Computed values

AgPt5 (No. 123), (110)-oriented surface, 9.8 Å thick layer | r2SCAN meta-GGA | density of states within about 0.2 eV of the Fermi level 1.363 states/eV per atom
Cs2H2S4Th (No. 2), bromine replacing sulfur (next to 2 Th), 1 in every 16 substituted | HISS | computed gap between filled and empty levels 0.000 eV